r²SCAN gives Ca4BiSe2I in I4/mmm (remark: without LO-TO splitting) a highest optical phonon frequency at Γ of 210 1/cm.
r²SCAN gives Sc4MoAl3 in I4/mmm an intrinsic resistivity at 300 K of 32.6 uOhm cm.